Compound & Symmetry & System & Method & Calculated E$_g$ [eV] \\
\hline
YNi$_4$Ga$_2$Al & R$\bar{3}$m, rhombohedral & (11$\bar{2}$0) facet, 6.0 Å thick film & DFT-r2SCAN & 0.00 \\
LiScPdGe & F$\bar{4}$3m, cubic & (110) facet, 4.4 Å thick film & DFT-PBEsol & 0.00 \\